Within r2SCAN, LiCoAs in P4/nmm is found to have a ρ of 5.57 g/cm3.
Within PBE, VMnCo2 in Fm-3m is found to have a formation energy from the elements of -0.1 eV per atom.
Within r2SCAN, Ta5Ir3C in P63/mcm, hexagonal is found to have a total magnetic moment per atom of 0.0 Bohr magnetons per atom.
FeRh4Al3 in I4/mmm, tetragonal was studied in r2SCAN, where its total magnetic moment per atom equals 0.0 Bohr magnetons per atom.